First-principles data

According to r2SCAN+rVV10, Pnma Sb2S3(101)/Fm-3m BaF2(111), fit 3 has a W_sep of 0.232 J/m², a minimum distance across the interface d_min of 2.15 Å and an interface dipole barrier of 0.653 eV.
According to r2SCAN+rVV10 with HSE06 band edges, Fd-3m Ge(110) on Pnma SrHfO3(010), fit 4 has a valence band offset Ev(Ge) − Ev(SrHfO3) of 3.61 eV and a conduction band offset Ec(Ge) − Ec(SrHfO3) of -1.46 eV. Experiment gives the interface of SrHfO3 with Ge a valence band offset of 3.27 eV (Ge's edge is the higher).
At the r2SCAN+rVV10 level, Fm-3m Li2S(111) on Fd-3m Si(111) shows a minimum distance across the interface d_min of 2.94 Å.
According to r2SCAN+rVV10 with HSE06 band edges, a film of F-43m SiC(110) on P2_1/m ZrS3(001) has a valence band offset Ev(SiC) − Ev(ZrS3) of -0.551 eV and a conduction band offset Ec(SiC) − Ec(ZrS3) of -0.294 eV.
According to r2SCAN+rVV10 with HSE06 band edges, the Fm-3m Pb(110)/Pnma Ca2Ge(100) interface, fit 2 (remark: this method failed a lab check: a barrier's change between two metals on one substrate) has an Ec − EF at the interface of 0.375 eV and an EF − Ev at the interface of 0.320 eV.
According to r2SCAN+rVV10, P6/mmm NdGa2(0001)/Fd-3m La2Zr2O7(110) (remark: this method failed a lab check: work of separation) has a W_sep of 1.05 J/m².
At the r2SCAN+rVV10 level, Fd-3m TiW(110) [bcc (110)]/Fm-3m TaN(100), fit 2 shows a W_sep of 3.93 J/m², a minimum distance across the interface d_min of 1.98 Å and a Φ(TiW) − Φ(TaN) of 1.62 eV.
At the r2SCAN+rVV10 level, Fm-3m Pt(111)/Fm-3m HfC(100) shows a W_sep of 3.55 J/m², a minimum distance across the interface d_min of 2.08 Å and a Φ(Pt) − Φ(HfC) of 1.67 eV.
At the r2SCAN+rVV10 level, P2_1/c Pt5Se4(10-2)/C2/m CoGe(100) shows a W_sep of 1.77 J/m², a minimum distance across the interface d_min of 2.33 Å and a Φ(Pt5Se4) − Φ(CoGe) of 0.578 eV.
At the r2SCAN with HSE06 band edges level, HfB2 on CdSe(10-10) (remark: this method failed a lab check: a barrier's change between two contacts on one III–V crystal; this method failed a lab check: a barrier's change between two nitrides or other such compounds on Si or Ge) shows an Ec − EF at the interface of -0.267 eV and an EF − Ev at the interface of 1.68 eV.
According to r2SCAN+rVV10, P-3m1 Mg3Nb6O11(01-12)/P6_3/mmc MoSe2(0001), fit 2 has a W_sep of 0.655 J/m², a minimum distance across the interface d_min of 2.66 Å and an interface dipole barrier of -1.09 eV.
At the r2SCAN+rVV10 level, P-3m1 BaMg2As2(10-11)/Cmce Ba2PdF6(111) shows a W_sep of 0.629 J/m², a minimum distance across the interface d_min of 1.90 Å and an interface dipole barrier of 1.32 eV.
According to r2SCAN+rVV10, I4/mmm HfH2(101)/I-42d ZnGeP2(100) has a minimum distance across the interface d_min of 2.02 Å and an interface dipole barrier of -0.516 eV.
According to r2SCAN+rVV10, Fm-3m ScS(100)/Fm-3m Au(111), fit 3 has a W_sep of 1.67 J/m², a minimum distance across the interface d_min of 2.68 Å and a Φ(ScS) − Φ(Au) of -2.49 eV.
According to r2SCAN+rVV10, Sn(100) bonded to Ti-terminated 211 MAX-structured Ti2SnC(0001) has a W_sep of 3.31 J/m², a W_adh (upper limit 2 × metal surface energy) of 1.19 J/m², a contact angle of 0 degrees and an equilibrium interface separation deq of 2.30 Å.
According to r2SCAN with HSE06 band edges, the Ge(110)–RhSi interface has an Ec − EF at the interface of 0.665 eV and an EF − Ev at the interface of -0.0119 eV.
At the r2SCAN+rVV10 level, Pmmn Cu3Al(100) on Pbcn Mo2C(010) shows a W_sep of 3.94 J/m², a minimum distance across the interface d_min of 1.99 Å and a Φ(Cu3Al) − Φ(Mo2C) of 0.491 eV.
At the r²SCAN level, Na3Sn (I4/mmm) shows a calculated Eg of 0.00 eV.
At the r2SCAN+rVV10 level, Mo(110) on TiC(001) (rock salt structure) shows a W_sep of 3.89 J/m², a W_adh (upper limit 2 × metal surface energy) of 3.89 J/m², a contact angle of 81.2 degrees and an equilibrium interface separation deq of 1.54 Å.
According to r2SCAN+rVV10 with HSE06 band edges, C2221 BaNb2O6(001) on P21/c HfO2(111) has a valence band offset Ev(BaNb2O6) − Ev(HfO2) of -0.434 eV and a conduction band offset Ec(BaNb2O6) − Ec(HfO2) of -1.76 eV.
At the r²SCAN level, CaLa5Te8 (I-4) shows a magnetic moment of 0.00 μB per atom.
According to r2SCAN+rVV10 with HSE06 band edges, Pm-3m TmIn3(100) on Fm-3m RbH(100) (remark: this method failed a lab check: a barrier's change between two metals on one substrate; 4f levels left out) has an Ec − EF at the interface of 0.199 eV and an EF − Ev at the interface of 3.70 eV.
According to r²SCAN, HfMn/HfO2 (remark: a learned potential made the glass; this method failed a lab check: effective work function on HfO₂) has an effective metal work function of 3.59 eV.
According to r²SCAN, the Zn impurity in Al at T = 600 K has a grain boundary segregation free energy of -0.160 eV, a lowest site segregation energy ΔE_seg of -0.212 eV and an excess volume per solute atom of -1.00 Å^3.
According to r²SCAN, Sc2MoAl3 (R-3m) (remark: the magnetic order is undecided) has a magnetic moment of 0.00 μB per atom.
According to r2SCAN+rVV10, Ia-3 Y2O3(110)/Fd-3m Si(110) has a W_sep of 2.04 J/m², a minimum distance across the interface d_min of 1.71 Å and an interface dipole barrier of -3.42 eV.
According to r2SCAN+rVV10 with HSE06 band edges, Fdd2 Sr3P4(110) on Pmn21 Cu2ZnSiS4(010), fit 2 has a valence band offset Ev(Sr3P4) − Ev(Cu2ZnSiS4) of 0.968 eV and a conduction band offset Ec(Sr3P4) − Ec(Cu2ZnSiS4) of -0.231 eV.
At the r2SCAN+rVV10 level, Fm-3m NiSi2(111)/P2_1/m TaSe3(001) shows a W_sep of 0.701 J/m², a minimum distance across the interface d_min of 2.35 Å and a Φ(NiSi2) − Φ(TaSe3) of -0.886 eV.
According to r2SCAN+rVV10 with HSE06 band edges, a film of I4_1/a ZrGeO4(112) on Fm-3m SnTe(110), fit 2 has a valence band offset Ev(ZrGeO4) − Ev(SnTe) of -3.73 eV and a conduction band offset Ec(ZrGeO4) − Ec(SnTe) of 1.84 eV.
According to r2SCAN+rVV10 with HSE06 band edges, a film of R-3m NaErS2(0001) on Pnma Ca2Ge(100), fit 2 (remark: 4f levels left out) has a valence band offset Ev(NaErS2) − Ev(Ca2Ge) of -3.11 eV and a conduction band offset Ec(NaErS2) − Ec(Ca2Ge) of -0.670 eV.
According to HSE06 + spin-orbit coupling, Zn0.4375Cd0.5625Se/Zn0.75Mg0.25Se on InP(001) has a conduction band offset Ec(Zn0.75Mg0.25Se) − Ec(Zn0.4375Cd0.5625Se) of 0.531 eV, a valence band offset Ev(Zn0.4375Cd0.5625Se) − Ev(Zn0.75Mg0.25Se) of 0.126 eV, a calculated bandgap of Zn0.4375Cd0.5625Se of 1.68 eV and a calculated bandgap of Zn0.75Mg0.25Se of 2.34 eV.
At the r2SCAN+rVV10 level, P6_3/mmc Co(10-10)/C2/m As2Te3(100) shows a minimum distance across the interface d_min of 2.29 Å and an interface dipole barrier of 0.418 eV.